Simulation summary

Task: estimate the r2SCAN shifted to the HSE06 gap result for Li₄Ga₃Si₃O₁₂Br (space group P4̄3n, #218).
Answer: refractive index at long wavelengths 1.60, electronic permittivity 2.54, refractive index at 589 nm 1.61, Abbe number 56, onset of direct absorption at 1 per μm 5.65 eV and computed onset above band gap 0.04 eV